{"compound": "tBuOH adsorbed on bare α-Al2O3(0001)", "system": "not dissociated, surface concentration 0.73E14 cm-2", "method": "RPBE-D3//r²SCAN+rVV10", "adsorption energy, defined as E(adsorbate/surface) − E(surface) − E(free adsorbate) [eV]": -1.65}
{"compound": "InMe3 adsorbed on a free monolayer of WS2", "system": "not dissociated, surface concentration 0.72E14 cm-2", "method": "ωB97M-V//r²SCAN+rVV10", "remark": "not checked against measurements", "adsorption energy, defined as E(adsorbate/surface) − E(surface) − E(free adsorbate) [eV]": -0.63}
{"compound": "SiF4 adsorbed on Mo(111)", "method": "RPBE//rev-vdW-DF2", "remark": "the same calculation in rev-vdW-DF2 missed its lab check", "energy of adsorption (negative = exothermic) [eV]": 0.11, "formation energy taking HF(g), SiH4(g) and H2(g) as reference states [eV]": -4.52}
{"compound": "SnCl4 on α-cristobalite SiO2(101) with 2.4 trimethylsiloxy and 2.4 OH groups per nm²", "system": "not dissociated, surface concentration 0.61E14 cm-2", "method": "RPBE-D3//r²SCAN+rVV10", "remark": "not checked against measurements; distant slab atoms move, so it may depend on the cell's size; one of several forms of this termination", "adsorption energy, defined as E(adsorbate/surface) − E(surface) − E(free adsorbate) [eV]": -0.24}
{"compound": "OH on Si(100)-(2×1) with each dimer atom capped by a single Cl", "system": "not dissociated, surface concentration 0.85E14 cm-2", "method": "rev-vdW-DF2//r²SCAN+rVV10", "remark": "not checked against measurements; at best metastable, as a reacted form is lower in r2SCAN+rVV10; a bond of the surface opens", "adsorption energy, defined as E(adsorbate/surface) − E(surface) − E(free adsorbate) [eV]": -2.79}
{"compound": "tBuCOOH adsorbed on hydroxylated monoclinic ZrO2(-111), with 4.5 bridging OH per nm²", "system": "not dissociated, surface concentration 0.75E14 cm-2", "method": "HSE06-D3//r²SCAN+rVV10", "remark": "not checked against measurements; at best metastable, as a reacted form is lower in r2SCAN+rVV10", "adsorption energy, defined as E(adsorbate/surface) − E(surface) − E(free adsorbate) [eV]": -1.54}
{"compound": "TiI4 on the Si-terminated TiSi2(111) slab (Strukturbericht C54, initial Cl adatom density 10.3 per nm²)", "system": "slab area 1.36 × 10⁻¹⁴ cm² per cell", "method": "RPBE//rev-vdW-DF2", "remark": "the same calculation in rev-vdW-DF2 missed its lab check on clean surfaces; the surface itself rearranges; the layer rearranges into a lower form than its reference; it may split as it lands; the layer has a lower arrangement that the search missed; may include a further rebuilding of the surface", "energy of adsorption (negative = exothermic) [eV]": 0.31}
{"compound": "SiMe3(NHSiMe3) adsorbed on bare monoclinic WO3(001)", "system": "not dissociated, surface concentration 0.92E14 cm-2", "method": "RPBE-D3//r²SCAN+rVV10", "remark": "not checked against measurements; the gap nearly closes, so it's sensitive to the cell and method; at best metastable, as a reacted form is lower in r2SCAN+rVV10", "adsorption energy, defined as E(adsorbate/surface) − E(surface) − E(free adsorbate) [eV]": -1.02}
{"compound": "Ru(0001) with adsorbed WF6 and no other surface species or termination layer", "system": "not dissociated, surface concentration 0.99E14 cm-2", "method": "RPA@PBEsol//r²SCAN+rVV10", "remark": "not checked against measurements", "adsorption energy, defined as E(adsorbate/surface) − E(surface) − E(free adsorbate) [eV]": -0.63}
{"compound": "SiH(NMe2)3 adsorbed on bare Cu2O(111)", "system": "not dissociated, surface concentration 0.81E14 cm-2", "method": "RPBE-D3//r²SCAN+rVV10", "remark": "not checked against measurements; at best metastable, as a reacted form is lower in r2SCAN+rVV10", "adsorption energy, defined as E(adsorbate/surface) − E(surface) − E(free adsorbate) [eV]": -1.90}
{"compound": "HCN adsorbed on Si-terminated ZrSi2(021) (axes c < a < b)", "method": "r²SCAN+rVV10//rev-vdW-DF2", "remark": "the same calculation in rev-vdW-DF2 missed its lab check", "energy of adsorption (negative = exothermic) [eV]": -1.93, "formation energy taking CH4(g), NH3(g) and H2(g) as reference states [eV]": 1.65}
{"compound": "SiH2Cl2/GaAs(110), clean surface", "system": "not dissociated, surface concentration 0.74E14 cm-2", "method": "RPBE-D3//r²SCAN+rVV10", "remark": "the same calculation in r2SCAN+rVV10 missed its lab check; at best metastable, as a reacted form is lower in r2SCAN+rVV10", "adsorption energy, defined as E(adsorbate/surface) − E(surface) − E(free adsorbate) [eV]": -0.42}
{"compound": "AlMe2Cl adsorbed on fluorinated bixbyite Y2O3(111), with 3.1 bridging F per nm²", "system": "coverage 0.52 per nm², intact", "method": "ωB97M-V//r²SCAN+rVV10", "remark": "not checked against measurements; counts from the monomer, though the vapour can be largely dimers", "adsorption energy, defined as E(adsorbate/surface) − E(surface) − E(free adsorbate) [eV]": -3.07}
{"compound": "imidazole adsorbed on bare θ-TaN(0001), ending in Ta", "system": "coverage 1.12 per nm², intact", "method": "vdW-DF2", "remark": "the same calculation in r2SCAN+rVV10 missed its lab check; the surface is metastable, as it has a lower form", "adsorption energy, defined as E(adsorbate/surface) − E(surface) − E(free adsorbate) [eV]": -1.86}
{"compound": "MoCl5 adsorbed on the Si-terminated Mo3Si(110) surface pre-covered by 5.2 I nm⁻²", "system": "slab area 1.35 × 10⁻¹⁴ cm² per cell", "method": "rev-vdW-DF2", "remark": "this method missed its lab check on clean surfaces; an adsorbed state may be short-lived", "energy of adsorption (negative = exothermic) [eV]": -1.72}
{"compound": "MoOBr2 adsorbate on Mo5Si3(110), Si-terminated", "method": "RPBE//rev-vdW-DF2", "remark": "the same calculation in rev-vdW-DF2 missed its lab check", "energy of adsorption (negative = exothermic) [eV]": -2.52, "formation energy taking Mo(s), HBr(g), H2O(g) and H2(g) as the reference states [eV]": -2.11}
{"compound": "SiCl4 adsorbed on an amorphous Si3N4 surface carrying 4.3 F and 4.3 NH per nm²", "system": "not dissociated, surface concentration 0.86E14 cm-2", "method": "RPBE-D3//r²SCAN+rVV10", "remark": "not checked against measurements; one small patch, and a learned potential made the glass; the surface is metastable, as it has a lower form", "adsorption energy, defined as E(adsorbate/surface) − E(surface) − E(free adsorbate) [eV]": -0.45}
{"compound": "Ti(0001) with adsorbed HBr and no other surface species or termination layer", "system": "not dissociated, surface concentration 0.84E14 cm-2", "method": "RPBE", "remark": "the same calculation in r2SCAN+rVV10 missed its lab check; the slab's magnetism is unchecked; at best metastable, as a reacted form is lower in r2SCAN+rVV10", "adsorption energy, defined as E(adsorbate/surface) − E(surface) − E(free adsorbate) [eV]": -0.03}
{"compound": "tBuCOOH adsorbed on bare β-Mo2N(001)", "system": "not dissociated, surface concentration 0.69E14 cm-2", "method": "rev-vdW-DF2", "remark": "the same calculation in r2SCAN+rVV10 missed its lab check; the surface is metastable, as it has a lower form", "adsorption energy, defined as E(adsorbate/surface) − E(surface) − E(free adsorbate) [eV]": -1.80}
{"compound": "Si-terminated MoSi2(10-11) slab (hexagonal bulk structure) with CH3 adsorbed", "method": "RPBE//rev-vdW-DF2", "remark": "the same calculation in rev-vdW-DF2 missed its lab check", "energy of adsorption (negative = exothermic) [eV]": -2.06, "E_f (vs. CH4(g), H2(g)) [eV]": 0.32}
{"compound": "NO adsorbate on dimerized Si0.5Ge0.5(100), 2×1 reconstruction, every dimer atom carrying exactly one H", "system": "not dissociated, surface concentration 0.82E14 cm-2", "method": "r²SCAN+rVV10", "remark": "not checked against measurements; one random arrangement of the alloy; at best metastable, as a reacted form is lower in r2SCAN+rVV10", "adsorption energy, defined as E(adsorbate/surface) − E(surface) − E(free adsorbate) [eV]": -0.23}
{"compound": "Al(CH3CH(CH2)CH3)F2 adspecies on the Al-terminated (100) surface of RuAl", "method": "RPBE//rev-vdW-DF2", "remark": "the same calculation in rev-vdW-DF2 missed its lab check", "energy of adsorption (negative = exothermic) [eV]": -1.61, "formation energy taking Al(s), CH4(g), HF(g) and H2(g) as the reference states [eV]": -1.00}
{"compound": "HfCp(NMe2)3 adsorbed on AlN(0001), with NH2 on three in four of the top Al atoms and NH3 on the rest", "system": "not dissociated, surface concentration 1.00E14 cm-2", "method": "rev-vdW-DF2//r²SCAN+rVV10", "remark": "not checked against measurements; the slab has an unscreened polarization field", "adsorption energy, defined as E(adsorbate/surface) − E(surface) − E(free adsorbate) [eV]": -0.67}
{"compound": "ZnEt2 adsorbed on hydroxylated monoclinic HfO2(001), with 7.6 bridging OH per nm²", "system": "coverage 0.95 per nm², intact", "method": "ωB97M-V//r²SCAN+rVV10", "remark": "not checked against measurements", "adsorption energy, defined as E(adsorbate/surface) − E(surface) − E(free adsorbate) [eV]": -1.22}
{"compound": "HF adsorbate on the Al/Co-terminated CoAl(110) facet", "method": "RPBE//rev-vdW-DF2", "remark": "the same calculation in rev-vdW-DF2 missed its lab check", "energy of adsorption (negative = exothermic) [eV]": -0.11}
{"compound": "Mo(CO)6 on wurtzite-type ZnO(10-10) bearing 3.0 singly coordinated OH, 3.0 bridging OH and 3.0 molecular H2O per nm²", "system": "not dissociated, surface concentration 0.75E14 cm-2", "method": "HSE06-D3//r²SCAN+rVV10", "remark": "not checked against measurements", "adsorption energy, defined as E(adsorbate/surface) − E(surface) − E(free adsorbate) [eV]": -0.58}
{"compound": "cyclo[CH(SiH3)CHCHCHCH]* on Si-terminated RhSi(011) (MnP structure, b < a < c)", "method": "r²SCAN+rVV10//rev-vdW-DF2", "remark": "the same calculation in rev-vdW-DF2 missed its lab check; a pose with a barely broken bond is lower; some starts fell apart, so it may be short-lived", "energy of adsorption (negative = exothermic) [eV]": -2.10, "formation energy taking SiH4(g), CH4(g) and H2(g) as reference states [eV]": 4.67}
{"compound": "MeSO3H adsorbed on bare α-MoO3(010)", "system": "not dissociated, surface concentration 0.77E14 cm-2", "method": "ωB97M-V//r²SCAN+rVV10", "remark": "not checked against measurements", "adsorption energy, defined as E(adsorbate/surface) − E(surface) − E(free adsorbate) [eV]": -0.60}
{"compound": "W(110) with adsorbed C2H4 and no other surface species or termination layer", "system": "not dissociated, surface concentration 0.88E14 cm-2", "method": "vdW-DF2", "remark": "the same calculation in r2SCAN+rVV10 missed its lab check", "adsorption energy, defined as E(adsorbate/surface) − E(surface) − E(free adsorbate) [eV]": -0.70}
{"compound": "SiMe3(OEt) adsorbed on bare Cu(111)", "system": "coverage 0.67 per nm², intact", "method": "vdW-DF2", "remark": "the same calculation in r2SCAN+rVV10 missed its lab check", "adsorption energy, defined as E(adsorbate/surface) − E(surface) − E(free adsorbate) [eV]": -0.51}
{"compound": "H2S on hydroxylated β-Ga2O3(010) (5.8 terminal and 5.8 bridging OH per nm²)", "system": "not dissociated, surface concentration 0.73E14 cm-2", "method": "ωB97M-V//r²SCAN+rVV10", "remark": "not checked against measurements", "adsorption energy, defined as E(adsorbate/surface) − E(surface) − E(free adsorbate) [eV]": -0.52}
{"compound": "AlCl3 adsorbed on clean Ge(100)-(2×2), primitive cell, buckled dimers", "system": "not dissociated, surface concentration 0.78E14 cm-2", "method": "RPA@PBEsol//r²SCAN+rVV10", "remark": "not checked against measurements; counts from the monomer, though the vapour can be largely dimers", "adsorption energy, defined as E(adsorbate/surface) − E(surface) − E(free adsorbate) [eV]": -1.55}